[the study of adsorption in HSE06+D4 (starting from r²SCAN+rVV10's structures)] BiInS3 in Cmc21, (010) surface: ΔE_H* (HSE06+D4) = 1.15 eV
[the study of adsorption in HSE06+D4 (starting from r²SCAN's structures)] AlSiCN in No. 31, (110) surface, slab: large: ΔE_H* (HSE06+D4) = -1.05 eV
[the study of adsorption in HSE06+D4 (starting from r²SCAN+rVV10's structures)] Ga5Sb3Te3 in No. 25, (010) surface, slab: large: ΔE_H* (HSE06+D4) = -0.02 eV
[the study of adsorption in HSE06+D4 (starting from r²SCAN's structures)] HfZrP in Pnnm, (100) surface: ΔE_H* (HSE06+D4) = -1.432 eV
[the study of adsorption in HSE06+D4 (starting from r²SCAN+rVV10's structures)] Bi2OSe2 in No. 129, (001) surface: ΔE_H* (HSE06+D4) = 1.34 eV
[the study of adsorption in HSE06+D4 (starting from r²SCAN's structures)] Hf7N8 in P-1, (212) surface: ΔE_H* (HSE06+D4) = -0.44 eV, ΔE_S* (HSE06+D4) = -1.59 eV, HSE06+D4 adsorption energy difference (H minus S) = 1.15 eV
[the study of adsorption in HSE06+D4 (starting from r²SCAN's structures)] BaRh5P2 in No. 71, (103) surface: ΔE_H* (HSE06+D4) = -0.90 eV, ΔE_ads(CO) at the HSE06-D4 level = -2.40 eV, hydrogen adsorption energy minus CO adsorption energy from HSE06 with the D4 dispersion correction = 1.50 eV
[the study of adsorption in HSE06+D4 (starting from r²SCAN's structures)] ScTi5N6 in No. 12, (10-1) surface: ΔE_H* (HSE06+D4) = 0.16 eV
[the study of adsorption in HSE06+D4 (starting from r²SCAN's structures)] BaCu3S3 in No. 223, (211) surface: ΔE_H* (HSE06+D4) = -0.48 eV
[the study of adsorption in HSE06+D4 (starting from r²SCAN's structures)] Zr2O in Pbcn, (121) surface: ΔE_H* (HSE06+D4) = -1.40 eV
[the study of adsorption in HSE06+D4 (starting from r²SCAN's structures)] TiTa2Mo in No. 71, (010) surface: ΔE_H* (HSE06+D4) = -1.24 eV
[the study of adsorption in HSE06+D4 (starting from r²SCAN's structures)] Ti5Ir in Cmmm, (010) surface: ΔE_H* (HSE06+D4) = -1.33 eV
[the study of adsorption in HSE06+D4 (starting from r²SCAN's structures)] La2IrGa in No. 11, (10-1) surface: ΔE_H* (HSE06+D4) = -0.98 eV, ΔE_S* (HSE06+D4) = -3.47 eV, HSE06+D4 adsorption energy difference (H minus S) = 2.49 eV
[the study of adsorption in HSE06+D4 (starting from r²SCAN's structures)] Zr5BN4 in No. 87, (001) surface: ΔE_H* (HSE06+D4) = -0.37 eV
[the study of adsorption in HSE06+D4 (starting from r²SCAN+rVV10's structures)] Y3Cu2Ga in No. 164, (11-20) surface: ΔE_H* (HSE06+D4) = -1.06 eV
[the study of adsorption in HSE06+D4 (starting from r²SCAN+rVV10's structures)] RbBaVS4 in No. 11, (001) surface: ΔE_H* (HSE06+D4) = 0.19 eV